{"compound": "GaInAl2O6", "space_group": "P-3m1", "system": "on the lattice of ScInAl2O6", "method": "r²SCAN", "theoretical smallest direct gap [eV]": 3.159}